DFT results

Hf2Zr2GeSi [C2]
functional: WC
remark: doubtful: it includes the strain energy of another functional's geometry
enthalpy of mixing ΔH$_{mix}$ from the I422 end members Hf$_4$GeSi and Zr$_4$GeSi: 1.828 meV atom⁻¹